compound & space group & functional & result \\
\hline
CuGaSi2As4 & I-42m & DFT (r2SCAN) & density 4.82 g/cc; formation energy ΔE$_{cp}$ relative to the most competing phases 30 meV atom⁻¹; E$_{coh}$ per atom 3.62 eV atom⁻¹ \\
sinhalite (AlMgBO$_{4}$) & - & r²SCAN+U, scaled to measurement & r2SCAN+U-derived photon energy of Mn(II) emission 1.82 eV \\